First-principles data

MgLa2Ge2 [P4/mbm] / LAK (remark: doubtful: it includes the strain energy of another functional's geometry) / formation energy: -0.77 eV per atom
CuPt-type In0.5Ga0.5P / DFT-r2SCAN (remark: doubtful: it includes the strain energy of another functional's geometry) / formation energy: -0.40 eV per atom
SnVSe2S2 [P3m1] / rev-vdW-DF2 / formation energy: -0.55 eV per atom
Sn8AuCu [C222] / DFT (LDA) / formation energy: -0.06 eV per atom